Computed values

* cubic YPt3(110)/tetragonal NbP(101) stack: r2SCAN+rVV10 work of separation W_sep 3.97 J/m2, minimum interfacial distance 2.20 Å, contact potential difference Φ(YPt3) − Φ(NbP) 0.37 eV
* cubic Si(110)/orthorhombic InGaN2(100) [wurtzite (11-20)] stack: r2SCAN+rVV10 work of separation W_sep 2.47 J/m2, minimum interfacial distance 1.74 Å, interface dipole 0.98 eV
* tetragonal TiAlN2(001) [rock salt (100)]/cubic PbSe(100) stack: r2SCAN+rVV10 (remark: this method failed a lab check: work of separation) work of separation W_sep 0.99 J/m2
* orthorhombic BaPd(010)/rhombohedral Bi2Te3(0001) stack: r2SCAN+rVV10 (remark: this method failed a lab check: work of separation) work of separation W_sep 1.14 J/m2